First-principles data

Task: estimate the PBEsol result for a (001) slab of LaAu (thickness ≈ 9 Å, Si substituted for the outermost Au).
Answer: mean distance to the nearest neighbour 2.974 Å, height between the outermost atoms 7.605 Å and distance from a replaced site to the nearest atom of the rest of the film 2.848 Å

Q: What does PBEsol give for the (100) surface plane of Fe2Pt2Ni3 in C2/m (film thickness 4.1 Å)?
A: The mean distance to the nearest neighbour is 2.437 Å, the distance between the film's outermost nuclei is 2.911 Å and the shortest distance between two atoms is 2.410 Å.

Task: estimate the r²SCAN result for the (110) surface plane of ScZrPtPd in F-43m (film thickness 4.6 Å).
Answer: mean distance to the nearest neighbour 2.668 Å, distance between the film's outermost nuclei 2.546 Å and shortest distance between two atoms 2.657 Å

Task: estimate the r²SCAN result for the (110) surface plane of Rh2Cu5 in C2/c (film thickness 8.3 Å).
Answer: mean distance to the nearest neighbour 2.491 Å, distance between the film's outermost nuclei 7.520 Å and shortest distance between two atoms 2.401 Å